{"formula": "K₂TiO₂S", "sg": "Cmcm", "xc": "r2SCAN", "computed bandgap [eV]": 2.93}
{"formula": "CaMgBe₄P₄", "sg": "I-4m2", "xc": "r2SCAN", "computed bandgap [eV]": 1.14}
{"formula": "Cu₂RuO₅", "sg": "Cc", "xc": "r2SCAN", "computed bandgap [eV]": 0.08}
{"formula": "rock-salt cobalt(II) oxide", "xc": "HSE06", "computed bandgap [eV]": 3.52}